Computed values

monoclinic Sr4O2SBr2 (C2/m) was studied in GW (G0W0 from HSE06), where its computed energy band gap equals 4.2 eV.
monoclinic YInCu2O4 (P2/m) was studied in PET-OMAD-S (machine-learned potential), where its volume equals 14 Å^3/atom.
Within PET-OMAD-S (machine-learned potential), Hf2PdN (R3m) is found to have a stiffness matrix element C44 of 58.67 GPa, an isotropic Poisson ratio (VRH) of 0.330, a longitudinal sound velocity v_l (polycrystalline) of 4.477 km/s, a polycrystalline transverse sound velocity of 2.255 km/s and a Θ_D (elastic) of 306.8 K.
Within r²SCAN, monoclinic Ca6Se3O2 (C2/m) (-1% biaxial strain in the (001) plane) is found to have a volume of 22 Å^3/atom.
Within DD-r2SCANH, orthorhombic Cs2HfSe3 (Cmcm) is found to have a computed energy band gap of 3.3 eV.
Within r²SCAN, orthorhombic La3SnO (Imm2) is found to have a ΔH_f of -1.6 eV/atom.
Within PET-OMAD-S (machine-learned potential), triclinic CaWSeO3 (P1) (remark: doubtful: the cell and its end members may not have kept one structure) is found to have a mixing energy relative to CaWO4 and CaWSe4 in the I41/a structure of 103.4 meV atom⁻¹.
Within r2SCAN+SOC, tetragonal Ag2CdSiTe4 (I-42m) is found to have a computed energy band gap of 0.4 eV.
Within optB88-vdW, monoclinic ZnCd5S4Se2 (Cm) is found to have a m_h* (harmonic average over directions) of 0.278 m_e.
hexagonal Na3Sr3AsSb2 (P-62m) was studied in HSE06 (remark: without LO-TO splitting), where its top zone-centre optical mode equals 202 cm-1.
tetragonal V5RhAl2 (P-4m2) was studied in PBEsol, where its ΔH_f equals -0.3 eV/atom.
Within PBEsol, hexagonal Ti6InSn (P-6m2) is found to have a bulk modulus K of 122 GPa.
Within PBEsol, tetragonal AgZn2Al (I-4m2) is found to have a (ρλ)_avg over directions of 7.569 10⁻¹⁶ Ω m², an in-plane ρλ product of 7.121 10⁻¹⁶ Ω m², a ρ × λ parallel to the c axis of 8.660 10⁻¹⁶ Ω m² and an isotropic Poisson ratio (VRH) of 0.455.
Within PBEsol, hexagonal AgCuNi2O4 (P-6m2) (remark: without LO-TO splitting) is found to have a top zone-centre optical mode of 666 cm-1.
monoclinic Au3CoNi2O6 (C2/m) was studied in r2SCAN+rVV10 (remark: not the ground state), where its ΔH_f equals -0.9 eV/atom.
Within HSE06, monoclinic ordered Sn0.5Ge0.5O (P21) is found to have a mass density of 5.664 g/cm³, a mean nearest-neighbor separation of 1.975 Å, an a-axis lattice constant of 5.107 Å, a cell length b of 5.014 Å, a length of lattice vector c of 5.119 Å and a lattice angle β of the conventional cell of 92.47 deg.